Crystal	Symmetry	System	Theory	Ionization potential [eV]
NaH (sodium hydride)	Fm$\bar{3}$m, cubic	(001) surface, 9.6 Å thick	r2SCAN+D3(BJ)	4.41
RbNa5As2	Immm	(010) surface, 13.4 Å film	r2SCAN+D3(BJ)	2.66
cubic magnesium germanide	-	(110) surface, 6.7 Å thick	MGGAC	4.29
intermetallic LaAgInGa	F$\bar{4}$3m, cubic	(110) surface, 5.0 Å thick	DFT (r2SCAN)	3.39
CaTiF$_{6}$ (calcium hexafluorotitanate)	-	slab model of the (001) surface, around 8 angstroms thick, outermost fluorine swapped out for chlorine	hybrid DFT (HSE06)	9.20
WMoSe2Te2	-	sheet	DFT-LDA	5.23
Pb$_{2}$SSe	Pmn2$_{1}$, orthorhombic	(100) surface, 6.4 Å thick	DFT (PBEsol)	4.51
Ga2TeSe	C2/m	sheet, 1 layer	r2SCAN+D3(BJ)	5.73